DFT results

When a substrate-free ZrO2 film 2 cation layers thick, cut parallel to the (001) plane of the tetragonal P42/nmc crystal (both surfaces with 2 × (2 F in place of one O) per 26 Å² cell each, indexed to a 3.6 Å × 3.6 Å × 5.2 Å cell) is calculated with r2SCAN on r2SCAN+rVV10 geometries (remark: not checked against measurements), the energy of the crystal that it was cut from relative to the bulk monoclinic (P21/c) phase is 79.8 meV per cation.
When an N atom (bonded to H and 2 C, and to Si of the surface) of intact adsorbed HNMe2 on SiO2 (amorphous, dried, strained and exposed Si, free OH: 1.4/nm²) (surface coverage 0.69 nm⁻²) is calculated with PBEsol ΔSCF on r2SCAN+rVV10 geometries (remark: not checked against measurements; one small patch, and a learned potential made the glass; the surface is metastable, as it has a lower form), the core-level N 1s binding-energy shift (relative to N bonded to H and 2 C in gaseous HNMe2) is 2.54 eV.
We ran DFT-LDA on wurtzite AlN with La on 33.3% of the cation sites (stress-free, one quasi-random Al32La16N48 cell) (remark: the same calculation in r2SCAN+rVV10 missed its lab check) and found that its optical permittivity perpendicular to c is 6.67 and its optical permittivity along c is 6.60.
When the reaction Hf(NMe2)4 → C8H23HfN4* + H* (by C-H scission; Hf(NMe2)4 = tetrakis(dimethylamido)hafnium) at a full inhibitor layer of bis(dimethylamino)dimethylsilane (bound by SiMe2(NMe2)2 → SiC6H17N2* + ½ H2; 1.2 per nm²) on bare Pt(111) slab (A = 1.67 nm² per cell) is calculated with optB88-vdW//r2SCAN+rVV10 (remark: not checked against measurements; other bonds change too), the reaction energy (from the separated reactants to the adsorbed products) is -1.33 eV.
We ran ωB97X-D3(BJ) on gaseous SbH2Br⁺ (doublet, rearranged, cation of: bromodihydridoantimony) and found that its shortest Sb-H distance is 1.699 Å and its Sb-Br distance is 2.680 Å.
We ran r2SCAN with HSE06 band edges on Sc on Zr's site in ZrSiO4 (I41/amd) (remark: this method missed its lab check) and found that its highest stable charge is 1 e and its lowest stable charge is -1 e.
We ran r2SCAN meta-GGA on interstitial H in a non-crystalline In-Ga-Zn mixed oxide (In:Ga:Zn = 5:1:3 by moles of metal) (mean across sites) (remark: a learned potential made the glass; not checked against measurements; the RPA puts such levels lower in energy) and found that its transition level below conduction band (+1/-1, counting only the hydride at -1) is -1.35 eV.
When the reaction [C5H9O2]* + Hf(NMe2)4 → NMe2* + [C5H9O2]Hf(NMe2)3* (Hf(NMe2)4 = tetrakis(dimethylamido)hafnium) at a full inhibitor layer of pivalic acid (bound by tBuCOOH + OH* → C5H9O2* + H2O; 3.3 per nm²) on amorphous HfO2 with 6.7 OH/nm² (1.19 nm² supercell, gas pressure 10 Pa) is calculated with transition-state theory on HSE06-D3(BJ)//r2SCAN+rVV10 (remark: not checked against measurements; a higher saddle may lie on the way; an unconfirmed saddle; one patch of a glass that a learned potential made; with estimated vibrations), the Arrhenius activation energy of the reaction from the adsorbed state (250 °C) is 2.09 eV, the log10 of the rate constant of the reaction from the adsorbed state in s⁻¹ (250 °C) is -12.6 and the log10 of the forward rate per site in s⁻¹, ignoring the reverse reaction (250 °C) is -22.3.
When the reaction [C5H7O2]* + WF6 → F* + [C5H7O2]WF5* at a full inhibitor layer of acetylacetone (enol) (bound by Hacac → C5H7O2* + ½ H2; 3.4 per nm²), less one molecule per cell, on bare TiN(100) slab (A = 1.78 nm² per cell) is calculated with r2SCAN+rVV10 (remark: not checked against measurements; other bonds change too), the reaction energy (from the separated reactants to the adsorbed products) is -3.46 eV.
When the Br–Re pair (neutral atoms, isolated) (lowest-energy spin-unrestricted solution found) is calculated with scalar-relativistic r2SCAN, the net number of unpaired spins (0.8 Å apart) is 2, the net number of unpaired spins (0.9 Å apart) is 2, the net number of unpaired spins (1 Å apart) is 2, the net number of unpaired spins (1.1 Å apart) is 0.00, the net number of unpaired spins (1.2 Å apart) is 0.00 and the net number of unpaired spins (1.3 Å apart) is 0.00.
We ran RPBE//rev-vdW-DF2 on the elementary step cyclo[CH2CH2CHCHCH]* → c-C5H6* + H* on NiAl(110) (Al/Ni termination) and found that its activation barrier from the adsorbed reactant is 0.62 eV.
When a Hf atom (bonded to 6 O at 1.97 to 2.24 Å; 2.5 Å from the defect's centre; 0.6 Å into the amorphous HfO2 from the interface) at an O vacancy (charge +2; 1.6 Å into the amorphous In3GaZn2O8 from the interface) in a stack of a-HfO2 on a-In3GaZn2O8 is calculated with HSE06 ΔSCF (remark: atoms' shifts narrowly missed their lab check; one small model of the interface; includes a wider rearrangement of the stack; the frozen core made Hf's shifts 21% too large in test molecules), the core-level Hf 4f binding-energy shift (relative to the same atom without the defect) is 0.33 eV.
When the bond scission of adsorbed CH3CH2I that gives CH3CHI* and H* on rhodium (111) is calculated with rev-vdW-DF2 (remark: this method missed its lab check; only an estimate, as no saddle converged; further bonds break past the saddle; the top lies below the separated reactants or products), the activation barrier from the adsorbed reactant is 0.34 eV and the energy of the transition state relative to the gas-phase reactant is -0.99 eV.
We ran r2SCAN meta-GGA on the Σ13 (0001) twist grain boundary in hcp Ru (remark: not checked against measurements) and found that its work of separation is 4.53 J/m².
When P42/nmc tetragonal ZrO2 containing 6.25% titanium on the metal sites (polar-phase (111) in-plane lattice, ε∥ = +3%, this phase in its lowest-energy epitaxial orientation, single quasirandom Zr30Ti2O64 supercell) is calculated with DFT-LDA (remark: not checked against measurements; the tetragonal cell is distorted, and is tetragonal only on average), the mean optical permittivity is 5.56.
When an O atom (bonded to 2 In and 2 Zn; 2.51 Å from the defect) at interstitial H (charge -1; as H on metal; nearest metals In at 1.8 Å, In at 2.3 Å, Zn at 2.4 Å, Zn at 3.0 Å and Zn at 3.1 Å) in amorphous In-Ga-Zn oxide (In:Ga:Zn = 2:1:1) is calculated with r2SCAN meta-GGA (remark: not checked against measurements; a learned potential made the glass; usually not the lowest form at this charge; without the cell's charged background, about 0.2 eV higher per unit of positive charge; with the core hole its sign may differ), the initial-state O 1s binding-energy shift (relative to its element's mean in the defect-free film) is 0.20 eV and the initial-state O 1s binding-energy shift (relative to the same atom without the defect) is -0.07 eV.
When aqueous [CoF3(H2O)2]⁻ (trigonal bipyramidal, quartet) is calculated with ωB97M-V/SMD//B3LYP-D4 with no outer waters, the lowest Wiberg bond order from Co to F is 0.24, the highest Wiberg bond order from Co to F is 0.25, the lowest Wiberg bond order from Co to water is 0.10 and the highest Wiberg bond order from Co to water is 0.14.
We ran r2SCAN meta-GGA on interstitial Na in rutile TiO2 (P42/mnm) (remark: a lower state may be missing) and found that its unpaired electrons (charge +1) is 0.0 and its unpaired electrons (charge 0) is 1.
We ran r2SCAN meta-GGA on S at the coincidence interface of Mo(110) with Si-terminated 3C-SiC(111) (one solute atom per 0.84 nm², matched at 6:5 surface cells, rotated by 19.5°, SiC strained by 2.3% and 0.2%) (remark: not checked against measurements; an idealized interface, with no sites tried inside the SiC; includes a transfer of charge that parted faces wouldn't have) and found that its free-surface segregation energy from a substitutional site in bulk Mo (negative if bound) (solute on the SiC fracture surface) is -3.69 eV.
When a rhombohedral-stacked WS2 bilayer in the AbA BcB configuration (site letters run upward, cations lowercase and anions uppercase, doped between two symmetric gate electrodes, Fermi statistics at 300 K, nuclei fixed) is calculated with DFT-LDA (remark: not checked against measurements; rough if the carriers fill a light pocket), the Fermi level minus the valence band maximum with 3×10¹³ holes per cm² is -78 meV, the Fermi level minus the valence band maximum with 1×10¹³ holes per cm² is -13 meV, the Fermi level minus the valence band maximum with 0.3×10¹³ holes per cm² is 28 meV, the Fermi level minus the conduction band minimum with 0.3×10¹³ electrons per cm² is -78 meV, the Fermi level minus the conduction band minimum with 1×10¹³ electrons per cm² is -45 meV and the Fermi level minus the conduction band minimum with 3×10¹³ electrons per cm² is -10 meV.
When the gas-phase dissociative electron attachment e⁻ + InMe(iPr) → In(iPr) + CH3⁻ is calculated with CCSD(T)//ωB97X-D3(BJ) (remark: not checked against measurements), the thermochemical threshold energy at 0 K is 1.05 eV.
We ran r2SCAN+rVV10 on P42/nmc tetragonal ZrO2, Ba on 3.12% of cation sites, compensating O vacancies on 1.56% of O sites (polar-phase (111) in-plane lattice, ε∥ = -2%, this phase in its lowest-energy epitaxial orientation, single quasirandom Zr31BaO63 supercell) (remark: the tetragonal cell is distorted, and is tetragonal only on average) and found that its effective coordination number of Ba is 7.5, its mean bond length of Ba is 2.588 Å, its effective coordination number of Zr is 6.5, its mean bond length of Zr is 2.142 Å, its effective coordination number of O is 3.3 and its mean bond length of O is 2.145 Å.
When the reaction AlH(Me-amd)* → AlH* + Me-amd* on Al-terminated RuAl(100) (Me-amd: N,N'-dimethylacetamidinate) is calculated with optB88-vdW//rev-vdW-DF2 (remark: the same calculation in rev-vdW-DF2 missed its lab check), the activation barrier from the adsorbed reactant is 0.12 eV.
We ran ωB97X-D3(BJ) on gaseous MoCp(CO)3⁺ (singlet, cation of: tricarbonyl(cyclopentadienyl)molybdenum) and found that its shortest Mo-C distance (center to ligand) is 2.005 Å, its longest Mo-C distance (center to ligand) is 2.371 Å, its smallest C-Mo-C angle is 78 degrees, its largest C-Mo-C angle is 116 degrees, its smallest C-Mo-Cp angle is 113 degrees and its largest C-Mo-Cp angle is 122 degrees.
We ran PBE0-D3(BJ)//ωB97X-D3(BJ) on the gas-phase dissociative ionization e⁻ + 4-MeC6H4NH2 → C7H8N (SMILES Cc1ccc([NH])cc1) + H⁺ + 2 e⁻ (parent molecule: 4-methylaniline) and found that its thermochemical threshold energy at 0 K is 17.35 eV.
We ran ωB97M-V//ωB97X-D3(BJ) on gaseous Si(OH)(OMe)2 (name: hydroxodimethoxosilicon) and found that its Si 3p share of the orbital emptied by vertical ionization is 30 %, its O 2p share of the orbital emptied by vertical ionization is 30 %, its Si 3s share of the orbital emptied by vertical ionization is 28 %, its share of the orbital emptied by vertical ionization that lies outside the free atoms' occupied shells is 6 % and its root-mean-square radius of the orbital emptied by vertical ionization is 1.7 Å.
We ran transition-state theory on optB88-vdW//r2SCAN+rVV10 on bis(ethylbenzene)molybdenum adsorbed on a full inhibitor layer of butanethiol (bound by BuSH → C4H9* + S* + ½ H2; 2.7 per nm²), less one molecule per cell, on bare W(110) slab (A = 1.48 nm² per cell) (remark: not checked against measurements; a structure isn't fully relaxed; with estimated vibrations) and found that its Arrhenius activation energy of molecular desorption (250 °C) is 1.29 eV, its log10 of the rate constant of molecular desorption in s⁻¹ (150 °C) is 3.0, its log10 of the rate constant of molecular desorption in s⁻¹ (250 °C) is 6.0 and its log10 of the rate constant of molecular desorption in s⁻¹ (350 °C) is 8.0.
When rutile TiO2 with 1 Hf for Ti in 8 formula units ((001) film at +2% biaxial strain, space group C2) is calculated with r2SCAN+rVV10 (remark: not checked against measurements), the mean bond length of Ti is 1.956 Å, the shortest bond of Ti is 1.864 Å, the effective coordination number of Ti is 5.6, the largest displacement of Ti from its ideal site is 0.19 Å, the mean bond length of Hf is 2.071 Å and the shortest bond of Hf is 2.058 Å.
When B-substituted wurtzite GaN (16.7% cation-site substitution) (single-domain, fully relaxed Ga40B8N48 supercell, one special quasi-random structure) is calculated with DFT-LDA (remark: not checked against measurements), the piezoelectric constant e31 is -0.28 C/m², the piezoelectric constant e15 is -0.26 C/m² and the piezoelectric constant e31,f of a clamped film is 0.16 C/m².
We ran optB88-vdW//rev-vdW-DF2 on the reaction CH4* → CH3* + H* on Si-terminated C54-TiSi2(111) (remark: not checked against measurements) and found that its reaction energy (each species adsorbed separately) is 0.22 eV.
We ran optB88-vdW//rev-vdW-DF2 on Ta(CH3OH)(NH) adsorbed on the N termination of epsilon-TaN(10-11) (remark: the same calculation in rev-vdW-DF2 missed its lab check) and found that its formation energy (against Ta(s), CH4(g), H2O(g), NH3(g) and H2(g)) is -0.94 eV.
We ran HSE06 hybrid DFT on an O vacancy with added N near the interface of orthorhombic Hf0.5Zr0.5O2(100) on amorphous SiO2 (offset 0.7 Å from interface no. 1 toward the interior of the orthorhombic Hf0.5Zr0.5O2) (remark: one site in one model) and found that its net spin moment (charge state 0) is 1 μB, its length of the N atom's shortest bond, to Zr (charge state 0) is 2.088 Å, its intrinsic atomic orbital (IAO) charge of the N atom (charge state 0) is -0.68 e and its largest Hirshfeld spin of one atom, on N (charge state 0) is 0.74 μB.